Calculated properties

Task: estimate the SevenNet-0 (machine-learned potential) result for oxygen-site nitrogen (site 1 of 4) in monoclinic AlTaO4 (aluminium tantalate) in C2/m (on 1 of 24 sublattice sites).
Answer: energy of substitution 4.77 eV

When SrB6 (Pm-3m) is measured, the work function is 2.7 eV.
Q: What does PBEsol+D3 give for the (311) facet of cubic SrB6 (strontium boride) in Pm-3m (6.3-Å-thick slab)?
A: The work function is 3.69 eV.

Q: What does EAM (force field) give for the (0001) facet of trigonal Fe2Ni in P-3m1 (12.3-Å-thick slab)?
A: The surface energy γ is 1.89 J m-2.

Q: What does PET-OMat-S (machine-learned potential) give for BiSbSTe2 in Pm (remark: without LO-TO splitting)?
A: The highest optical phonon frequency at Γ is 228 cm^-1.

Q: What does PBE give for the (110) surface of chalcopyrite AgInSe2 in I-42d (6.4 Å film)?
A: The conduction band minimum below the vacuum level is 4.22 eV.

Q: What does PET-OMat-S (machine-learned potential) give for monoclinic In5Al2GaTe8 in C2?
A: The isotropic shear modulus μ (Hill approximation) is 11.94 GPa, the VRH-averaged elastic modulus E is 29.68 GPa, the maximum zone-centre vibrational frequency of the computational cell is 297.2 cm^-1, the Poisson's ratio (Voigt–Reuss–Hill average) is 0.243, the vL (polycrystal) is 2.534 km/s and the aggregate shear-wave velocity VS is 1.476 km/s.

Q: What does PBE give for the (11-20) facet of rhombohedral TlAlSSe in R3m (5.5-Å-thick slab)?
A: The conduction band minimum below the vacuum level is 3.30 eV.

Experiment gives Ge (Fd-3m) a longitudinal speed of sound of 5.18 km/s (293 K), a transverse speed of sound of 3.207 km/s (cubic, 0 K) and a Debye temperature of 374 K (diamond, 300 K).
Q: What does r2SCAN give for diamond-cubic Ge in Fd-3m?
A: The vL (polycrystal) is 5.230 km/s, the aggregate shear-wave velocity VS is 3.229 km/s and the Debye temperature from elastic constants is 373.7 K.